With HSE06 hybrid DFT, we obtain for USrBa2O6 [No. 148] a calculated energy band gap of 4.2 eV. With HSE06 hybrid DFT, we obtain for Mn4Bi3LaO12 [No. 6] a calculated energy band gap of 1.6 eV.